DFT results

AgAu2CaGa (I-4m2) by r2SCAN → interband ε2 (0.5 eV) 93, interband ε2 (0.75 eV) 47, interband ε2 (1 eV) 28, interband ε2 (1.25 eV) 24, interband ε2 (1.5 eV) 24, interband ε2 (2 eV) 11
Mn2NiSe4 (Fd-3m) by r2SCAN → unscreened plasma energy of free electrons 2.63 eV, lowest plasmon 18.98 eV, sunlight absorbed by an opaque piece 55 %, daylight through a 10 nm film 41 %, mean interband ε2 from 800 to 2500 nm 20